DFT results

When As_Si in Cr3Si (chromium silicide) [Pm-3n] (1 out of 8) is calculated with PET-OMat-S (machine-learned potential), the ΔE_sub is 0.82 eV.